Computed values

The (010) surface of GdBi17Te17Se18S (space group Cm) was studied in r2SCAN+rVV10 (remark: perhaps lowered by a distortion), where its surface energy equals 0.5 J/m².
The (123) surface of Th2Tc3CoSi4 (space group Ibam) (no spin) was studied in r2SCAN, where its surface energy equals 1.8 J/m².
A (001)-oriented surface of sodium pyrosulfate (Na2S2O7) (space group #2) was studied in r2SCAN, where its surface energy equals 0.2 J/m².
Within r2SCAN, Y2OsPtAl2(121) surface (space group #26) is found to have a surface energy of 1.5 J/m².
A (101)-oriented surface of rubidium orthosilicate (Rb4SiO4) (space group #82) was studied in r2SCAN, where its surface energy equals 0.2 J/m².
Within r2SCAN+rVV10, the (10-2) surface of Rb8Ce2GdTaS12 (space group C2) is found to have a surface energy of 0.4 J/m².
Rb2Sn2O3(100) surface (space group #199) was studied in r2SCAN, where its surface energy equals 0.5 J/m².
ReAu5Bi3Sb3As6(11-21) surface (space group #147) was studied in r2SCAN (remark: perhaps lowered by a distortion), where its surface energy equals 0.5 J/m².